Computed values

Crystal  Space group  System  Theory  Result
Hf4PtCu  P4/mmm  -  PBEsol  lowest optical phonon at the zone centre (negative if imaginary) 61.01 cm⁻¹
orthorhombic VCu2  Immm, no. 71  -  HSE06  density of states within about 0.2 eV of the Fermi level 0.256 states/eV per atom; mean Fermi velocity 4.613 10⁵ m/s; shear modulus (Hill average) 48.70 GPa; Young's modulus (Hill average) 133.4 GPa; Poisson's ratio (Hill average) 0.369; longitudinal speed of sound in a polycrystal 5.377 km/s
triclinic NbRuNiCu  P-1, no. 2  -  HSE12s  density of states within about 0.4 eV of the Fermi level 0.276 states/eV per atom
rhombohedral CaZrN2  R-3m, no. 166  ε_biax = +0.5% in the (0001) plane  PBEsol on HSE06 bands with spin–orbit coupling  electron mobility at 300 K (mean over directions) 294.5 cm²/(V s); electron mobility at 300 K (in the strained plane, on average) 300.8 cm²/(V s); electron mobility at 300 K (normal to the strained plane) 281.9 cm²/(V s); hole mobility at 300 K (mean over directions) 151.7 cm²/(V s); hole mobility at 300 K (in the strained plane, on average) 181.7 cm²/(V s); hole mobility at 300 K (normal to the strained plane) 91.71 cm²/(V s)
orthorhombic Ti3W  Amm2, no. 38  -  r2SCAN  density of states within about 0.2 eV of the Fermi level 1.424 states/eV per atom; mean Fermi velocity 2.554 10⁵ m/s; Drude plasma energy (mean over directions) 4.445 eV; resistivity times mean free path, ρλ (mean over directions) 8.396 10⁻¹⁶ Ω m²
Mo2S2SeTe  Cm  -2% biaxial strain in the (100) plane  HSE06+D3(BJ)  calculated band gap 1.00 eV
rhombohedral OsTlCl6  R-3m, no. 166  -  PBEsol  bulk modulus 13 GPa
orthorhombic Fr2Na2TeSe  Imma, no. 74  -  r2SCAN  mean distance from Se to its 4 nearest neighbours 2.978 Å
tetragonal Cu3AgCl4  I-42m, no. 121  ε_biax = +0.8% in the (001) plane  MACE-MPA-0+D3(BJ) (machine-learned potential)  energy relative to the unstrained cell 0.133 meV/atom; mean in-plane stress, positive in tension 0.130 GPa
tetragonal HfSi3C4  P-4m2, no. 115  -  r2SCAN  mean electron mass 0.37 electron masses
hexagonal Sc2Cd  P63/mmc, no. 194  -  HSE06  elastic constant C33 142.8 GPa; elastic constant C44 51.38 GPa; Poisson's ratio (Hill average) 0.210; longitudinal speed of sound in a polycrystal 5.243 km/s; transverse speed of sound in a polycrystal 3.178 km/s; elastic Debye temperature 368.0 K
LaIr3Ni2  P6/mmm  -  r²SCAN+rVV10  volume 16.1 Å³ per atom